First-principles data

compound & symmetry & functional & isochoric specific heat at 298 K [J/(g K)] \\
\hline
SmRbS$_2$ & R$\bar{3}$m, #166 & r2SCAN+rVV10 & 0.315 \\
Li6CuB4O10 & P-1 & r²SCAN & 1.05 \\
YNaS$_2$ & R$\bar{3}$m, #166 & r²SCAN & 0.526 \\
GaSr$_3$Na$_3$P$_4$ & P6$_3$mc, #186 & r2SCAN+rVV10 & 0.491 \\
Sn$_2$BeMgP$_4$ & I$\bar{4}$, #82 & r²SCAN & 0.432 \\
ZnHg$_2$S$_3$ & Cmc2$_1$, #36 & r²SCAN & 0.247 \\
CuMgLaP$_2$ & P3m1, #156 & r²SCAN & 0.395 \\
NiBa$_3$O$_4$ & R$\bar{3}$, #148 & r2SCAN+U & 0.333 \\
Al2SbP & P-4m2 & r2SCAN+rVV10 & 0.420 \\
Mg$_3$BN$_3$ & P6$_3$/m, #176 & r²SCAN & 0.902 \\
Sr$_3$BaGe$_2$ & Pmc2$_1$, #26 & r²SCAN & 0.269 \\
EuLiP$_4$O$_{12}$ & C2/c, #15 & r²SCAN & 0.593 \\
Ga$_2$SiSe & I$\bar{4}$2d, #122 & r²SCAN & 0.368 \\
Ba1 Ca1 Ga4 O8 & No. 162 & r²SCAN & 0.461 \\
InAg$_2$BSe$_4$ & I$\bar{4}$, #82 & r²SCAN & 0.278 \\
InFeBa$_2$O$_5$ & Imma, #74 & r2SCAN+U & 0.360 \\
CrY$_2$O$_6$ & C2/c, #15 & r²SCAN & 0.521 \\
NaGaO2 & Pna21 & r²SCAN & 0.625 \\
MnTeO3 & Pnma & r2SCAN+U & 0.440 \\
MgZnNI & Pnma & r²SCAN & 0.364 \\
PtHoSb & F$\bar{4}$3m, #216 & r²SCAN & 0.151 \\
In$_7$S$_{10}$ & R32, #155 & r2SCAN+rVV10 & 0.344 \\
PtRb$_2$Te$_2$ & Immm, #71 & r2SCAN+rVV10 & 0.197 \\
RhSrTeO$_6$ & P312, #149 & r²SCAN & 0.404 \\